Simulation summary

Sc4SSeTe4 in Pm
functional: r2SCAN+D3(BJ)
remark: doubtful
average electron effective mass: 0.59 m₀

LiSr2O6I in R-3
functional: PBEsol+D3(BJ)
average electron effective mass: 0.74 m₀

SrHfF6 in Fm-3m
functional: GGA-PBEsol
average electron effective mass: 0.65 m₀

Si5Sn in I-4m2
functional: vdW-DF3-opt2
remark: doubtful: the gap is so narrow that the bands may be inverted
average electron effective mass: 0.29 m₀

NbRhGe in F-43m
functional: r2SCAN meta-GGA
average electron effective mass: 0.22 m₀

SrZrO2Se in P4mm
functional: r2SCAN meta-GGA
average electron effective mass: 0.49 m₀

NaYSeTe in R3m
functional: r2SCAN meta-GGA
average electron effective mass: 0.50 m₀

KLi2As in R3m
functional: BLYP
average electron effective mass: 0.17 m₀

MgTiN2 in Pmmn
functional: DFT-LDA
remark: doubtful
average electron effective mass: 0.30 m₀

SrGeNb2O8 in C2/m
functional: PBEsol+U
remark: doubtful
average electron effective mass: 1.84 m₀

Al2SiSe in I-42d
functional: GGA-PBEsol
average electron effective mass: 0.35 m₀

Sr3PBr3 in Pm-3m
functional: SG4
average electron effective mass: 0.39 m₀

VIrSi in F-43m
functional: mBEEF
average electron effective mass: 0.39 m₀

TaBiV2O10 in Amm2
functional: r2SCAN meta-GGA
remark: doubtful: two programs disagree under PBEsol
average electron effective mass: 2.47 m₀

Li2SrSnTe3Se in Cm
functional: r2SCAN+D3(BJ)-ATM
average electron effective mass: 0.35 m₀

Zn4SiGe3N8 in P1
functional: GGA-PBEsol
average electron effective mass: 0.22 m₀

CaCdAsCl in R-3m
functional: rVV10
average electron effective mass: 0.14 m₀

Cs2ZnCl4 in I4/mmm
functional: PBEsol+D3(BJ)
average electron effective mass: 0.53 m₀

Ag4Cd2Si2SeS7 in Pm
functional: GGA-PBEsol
average electron effective mass: 0.17 m₀

Sr2Li2SSeF2 in P4mm
functional: GGA-PBEsol
average electron effective mass: 0.50 m₀

Sc2GaAlN4 in I-4
functional: GGA-PBEsol
average electron effective mass: 1.65 m₀

LaPbO2Br in I4mm
functional: GGA-PBEsol
average electron effective mass: 0.43 m₀

InGa3Al2N6 in Cm
functional: GGA-PBEsol
average electron effective mass: 0.18 m₀

AlSc3O6 in R3
functional: r2SCAN+rVV10
average electron effective mass: 2.37 m₀

Ag2AuGaF6 in C2/m
functional: GGA-PBEsol
remark: doubtful: two programs disagree under PBEsol
average electron effective mass: 1.06 m₀

Lu2ScBiO6 in R3
functional: HSE06 hybrid DFT
average electron effective mass: 1.65 m₀

MgCd2ZnTe4 in Amm2
functional: GGA-PBEsol
average electron effective mass: 0.09 m₀

CaHfV2O8 in I-4m2
functional: r2SCAN+D3(BJ)
average electron effective mass: 0.99 m₀

KGaSiSeS3 in P1
functional: mBJ
average electron effective mass: 1.29 m₀

LaNbS4 in I41/a
functional: TM
remark: doubtful
average electron effective mass: 1.90 m₀

K3YNb2O8 in P-3m1
functional: GGA-PBEsol
average electron effective mass: 0.99 m₀

Rb2ZnCl4 in I4/mmm
functional: v2-sregTM
average electron effective mass: 0.51 m₀